Computed values

Formula & Space group & Theory & Result \\
\hline
triclinic Co$_2$MnTi$_3$(PO$_4$)$_6$ & No. 1 & r2SCAN+U & electron mass (at 2° from [111]) 19 m_e \\
Sr2SnSbAs & P21/m & r2SCAN+rVV10 & electron mass (along b) 0.10 m_e; electron mass (at 2° from c) 0.31 m_e; electron mass (at 2° from the normal to the bc plane) 0.84 m_e \\
C13H12MnN8 & P-1 & r2SCAN+rVV10 & electron mass (at 17° from [111]) 11 m_e; electron mass (at 21° from [11−1]) 24 m_e \\
triclinic VO$_2$F (vanadium dioxyfluoride) & No. 1 & r2SCAN meta-GGA & electron mass (along [1−10]) 0.92 m_e \\